Simulation summary

Crystal	Symmetry	Case	Theory	Remark	Result
C7 Nb2 Ta5	R-3m, #166	vanadium on the Ta site (site 2 of 3), 20% V-doped	r2SCAN+SOC	-	density of states within about 0.4 eV of the Fermi level 0.351 states/eV per atom
TiIr2Cu	P4/mmm	-	HISS	-	density of states within about 0.4 eV of the Fermi level 0.575 states/eV per atom
As1 Hf1 Rh1	Pnma, #62	neutral B in an interstitial position, 24-atom host supercell	r2SCAN+D3(BJ)	-	density of states within about 0.4 eV of the Fermi level 0.341 states/eV per atom
Al3 As1 B4 N6	R3m, #160	-	vdW-DF-cx	-	density of states within about 0.4 eV of the Fermi level 0.057 states/eV per atom
Rh2CoAl4	P4/mmm	-	HISS	-	density of states within about 0.4 eV of the Fermi level 0.267 states/eV per atom
Al1 Mo1 N2 Ta2	P21/m, #11	neutral Al on the Ta site (site 2 of 2), 24-atom host supercell	r2SCAN+SOC	-	density of states within about 0.4 eV of the Fermi level 0.239 states/eV per atom
Co1 Ni2 Si10 Ti2	R-3m, #166	neutral vacant Si site (next to 3 Ni, 6 Si and 1 Ti), 45-atom host supercell	DFT (LDA)	-	density of states within about 0.4 eV of the Fermi level 0.364 states/eV per atom
Cu1 F5 Fr2	P4/mmm, #123	O on the F site (5-fold site), 20% O-doped	DFT-r2SCAN	doubtful	density of states within about 0.4 eV of the Fermi level 0.368 states/eV per atom; spin polarisation near the Fermi level -1.61 %
Ge3 La1 Os1	I4mm, #107	Sn on the Ge site (6-fold site), 16.7% Sn-doped	DFT-r2SCAN	-	density of states within about 0.4 eV of the Fermi level 0.367 states/eV per atom
Cu1 Ga2 La1 Zn1	I-4m2, #119	neutral vacant Ga site, 25-atom host supercell	DFT (LDA)	-	density of states within about 0.4 eV of the Fermi level 0.526 states/eV per atom
Al1 Sr2 Zn7	C222, #21	Ca on the Sr site, sublattice concentration 1/6	DFT-HSE06	-	density of states within about 0.4 eV of the Fermi level 0.406 states/eV per atom
Al2 As2 Ga3 N3	R3m, #160	Sn on the As site (next to 4 Ga), 25% Sn-doped	DFT-PBEsol	-	density of states within about 0.4 eV of the Fermi level 0.225 states/eV per atom